DFT results

## free-standing (101) slab of tetragonal (P42/nmc) Hf0.5Zr0.5O2 with 6 cation layers, indexed on a 3.6 × 3.6 × 5.2 Å cell, Hf and Zr in alternate planes, bare, doped with 1 Ce for Hf per 45 Å² cell, dopants in the second cation layer
r²SCAN+rVV10 results
remark: not checked against measurements
average effective coordination number of Ce: 7.8
mean Ce–ligand bond length: 2.305 Å
mean Ce Bader charge: 2.40 e
mean bond-vector change far from the dopant atoms: 0.02 Å